r2SCAN with HSE06 band edges predicts that Ca incorporated on the Mg sublattice (CaMg) in orthorhombic ordered Mg0.5Zn0.5O (Pmc21, No. 26) (ordered alloy) has a most positive thermodynamically stable charge state of 1 e and a lower limit of the stable charge states of 0.00 e. r2SCAN meta-GGA gives a Ga atom (bonded to 4 O; 3.41 Å from the defect) at an O vacancy with one H 2.9 Å away (charge -1; as H on metal; the missing O was bonded to 3 Ga; the metals nearest to the vacant site are Ga at 1.5 Å, Ga at 1.6 Å, Ga at 2.1 Å, Ga at 3.1 Å and Ga at 3.5 Å) in amorphous Ga-Zn-O with Ga:Zn = 5:1 (remark: not checked against measurements; a learned potential made the glass; metals trap two of the electrons; without the cell's charged background, about 0.2 eV higher per unit of positive charge; with the core hole its sign may differ) a Ga 1s binding energy shift in the initial-state approximation, relative to the Ga mean in the pristine film of -0.07 eV and a Ga 1s BE shift (initial state only, same atom, defective minus pristine) of -0.13 eV.